compound, symmetry, system, theory, result
BaTe₂, Pnma, "(2 1 0)-oriented surface, Ba termination above 2 Te, from the bulk band edges", DFT-HSE06, VBM depth below vacuum 4.33 eV
famatinite-type Cu₃SbSe₄, -, "(1 1 0)-oriented surface, CuSbSe₂ termination above Se", DFT-r2SCAN, electron work function 5.27 eV
Al₂CuAgTe₄, I4̄2m, Te self-interstitial (Teᵢ), r²SCAN+rVV10 with HSE06 band edges, (+/0) thermodynamic transition level above the valence band edge 0.45 eV; (+/0) thermodynamic transition level below the conduction band edge 1.04 eV
CaB₂F₈, R3̄, -, r²SCAN+rVV10, computed energy gap 9.40 eV